Computed values

Formula	Symmetry	Case	Theory	Remark	Result	measured
MgMnZn$_{4}$Se$_{6}$	P$\bar{6}$, no. 174	-	DFT (PBEsol)	-	ΔE$_{f}$ -0.54 eV per atom	-
Ta$_{3}$B$_{2}$	P4/mbm, no. 127	Cd at the Ta position (Cd$_\text{Ta}$) (6-fold site), site fraction 1/24	DFT (r2SCAN)	-	substitution energy E$_{sub}$ 4.91 eV	-
KSn$_{2}$I$_{5}$	Fmmm, no. 69	Pb at the Sn position (Pb$_\text{Sn}$), site fraction 1/8	AM05	-	substitution energy E$_{sub}$ -0.46 eV	-
Mg2SSe	Pmmn	(100) surface, 7.5 Å film	TPSS	doubtful: it includes the strain energy of another functional's geometry	surface energy σ 0.82 J m⁻²	-
MgCu2GeTe4	I-42m	Ag substituting for Cu, 1 in 10	AM05	doubtful: it includes the strain energy of another functional's geometry	substitution energy E$_{sub}$ 0.06 eV	-
KLi$_{2}$Sb	Pmmn, no. 59	-	AM05	-	elastic-constant Debye temperature T$_{D}$ 224.3 K	-
W2MoVO8	-	(010) film, about 10 Å thick (on the ordered crystal's own axes), with Se for the outermost O	DFT (PBEsol)	doubtful	near-Fermi-level density of states (DOS, window half-width ≈ 0.2 eV) 0.519 states/eV per atom; largest single-site spin moment (m$_{max}$) 0.892 μB; spin polarization ratio near the Fermi energy -5.06 %	-
Ca2HgSn	Fm-3m	(110) surface, 13.3 Å film	r2SCAN+SOC	-	surface energy σ 0.68 J m⁻²	-
Ga2SiGeO6	P31m	-	mBJ	-	hole conductivity effective mass (directional harmonic mean) 1.236 mₑ	-
MoSi2-type Ti2Pd	I4/mmm	Al substituting for Ti, 1 in 18	PET-MAD-S 1.6 (machine-learned potential)	-	substitution energy E$_{sub}$ -0.27 eV	-
TiSiC$_{2}$	P$\bar{4}$m2, no. 115	-	SOGGA	-	ΔE$_{f}$ 0.00 eV per atom	-
MgLa$_{2}$NbO$_{6}$ (11$\bar{2}$0) surface	R$\bar{3}$, no. 148	slab thickness = 8.6 Å	hybrid DFT (HSE06)	-	work function 3.51 eV	-
Pb3S2Se	P21/m	-	MS2	-	calculated min. direct gap 0.511 eV	-
Sc$_{3}$Ag$_{3}$TeSe$_{5}$	P31m, no. 157	-	GW (G₀W₀@r2SCAN)	-	calculated band gap 1.57 eV	-
La2Cu2GeSn	P-6m2	Sb substituting for Ge, 1 in 4	DFT (PBEsol)	-	near-Fermi-level density of states (DOS, window half-width ≈ 0.4 eV) 0.571 states/eV per atom	-
Ir$_{4}$SiGe	Pmn2$_{1}$, no. 31	-	vdW-DF3-opt2	-	calculated band gap 0.00 eV	-
Zr$_{3}$TaSe$_{8}$	C2/m, no. 12	-	r2SCAN+D3(BJ)	-	average spacing between adjacent layers 6.199 Å	-
Rb$_{2}$IrClBr$_{5}$	I4mm, no. 107	-	HSE12	-	largest single-site spin moment (m$_{max}$) 0.769 μB	-
TaW$_{3}$Mo$_{3}$N$_{7}$	Cm, no. 8	neutral vacant W site (Va$_\text{W}$) (site 1 of 3), 42-atom supercell, referenced to the pure elements	hybrid DFT (HSE06)	doubtful: it includes the strain energy of another functional's geometry	formation enthalpy -2.13 eV	-
CaZrFe4Si4	P4/mmm	-	PBEsol+DMFT	-	largest persistent d-electron local moment in the paramagnet 0.397 μB; instantaneous d-shell moment (maximum over sites) 1.704 μB	-
BaCa	R-3m	-	DFT (PBEsol)	-	near-Fermi-level density of states (DOS, window half-width ≈ 0.4 eV) 1.464 states/eV per atom	-
ThIrSi$_{3}$	I4mm, no. 107	Ga at the Si position (Ga$_\text{Si}$) (5-fold site), -2% biaxial strain in the (001) plane (indexed on the ordered cell), 16.7% Ga doping	PBEsol+SOC	-	near-Fermi-level density of states (DOS, window half-width ≈ 0.4 eV) 0.390 states/eV per atom	-
dinickel boride (Ni$_{2}$B)	I4/mcm, no. 140	In at the B position (In$_\text{B}$), site fraction 1/8	DFT (LDA)	-	near-Fermi-level density of states (DOS, window half-width ≈ 0.4 eV) 0.716 states/eV per atom	-
TiTa$_{4}$W$_{5}$	P4/mmm, no. 123	-	EAM (force field)	-	shear modulus (VRH average) 101.8 GPa; Young's modulus (Voigt–Reuss–Hill average) 266.6 GPa; elastic stiffness constant C$_{11}$ 340.1 GPa; elastic stiffness constant C$_{12}$ 181.6 GPa; elastic stiffness constant C$_{13}$ 179.9 GPa; elastic stiffness constant C$_{33}$ 335.7 GPa	-
IrWO$_{5}$	Amm2, no. 38	neutral vacant O site (Va$_\text{O}$) (next to 1 Ir and 1 W), 28-atom supercell, referenced to the pure elements	hybrid DFT (HSE06)	doubtful: it includes the strain energy of another functional's geometry	formation enthalpy 3.39 eV	-
MgCdTe$_{2}$ (010) surface	Cm, no. 8	slab thickness = 11.4 Å	hybrid DFT (HSE06)	-	mean nearest-neighbor separation 2.772 Å; separation of the film's two opposite outermost atomic planes 9.631 Å; smallest interatomic separation 2.726 Å	-
Nb$_{3}$N	Pnma, no. 62	Zr at the Nb position (Zr$_\text{Nb}$) (14-fold site), site fraction 1/24	DFT (PBEsol)	-	near-Fermi-level density of states (DOS, window half-width ≈ 0.4 eV) 0.554 states/eV per atom	-
phosphonium bromide (PH$_{4}$Br)	P4/nmm, no. 129	isolated sheet, 1-layer	r2SCAN+D3(BJ)	-	conduction-band effective mass 1.06 mₑ	-
CsRhSe$_{2}$ (11$\bar{2}$0) surface	P$\bar{3}$m1, no. 164	slab thickness = 7.7 Å	DFT (PBEsol)	-	CBM depth below vacuum 2.76 eV	-
Ca$_{6}$Pd$_{2}$Ge	P31m, no. 157	neutral antisite Ca on the Pd sublattice (Ca$_\text{Pd}$), 27-atom simulation cell	hybrid DFT (HSE06)	-	near-Fermi-level density of states (DOS, window half-width ≈ 0.4 eV) 0.472 states/eV per atom	-
Al$_{3}$GaP$_{2}$Sb$_{2}$	Pm, no. 6	-	DFT (PBEsol)	-	shear modulus (VRH average) 34.06 GPa; Young's modulus (Voigt–Reuss–Hill average) 87.00 GPa; largest normal-mode wavenumber at the simulation cell's Brillouin-zone center 413.3 1/cm; Ga$_{2}$PSb–Al$_{2}$PSb mixing energy (Pmn21 endmembers as reference) 17.12 meV/atom; ν$_{H}$ 0.277; calculated Vickers hardness (empirical relation) 5.143 GPa	-
nickel (Ni)	R$\bar{3}$m, no. 166	-	DFT (PBEsol)	-	total magnetic moment per atom 0.64 μB per atom	Ni (fcc, Fm-3m): saturation moment per atom = 0.61 μB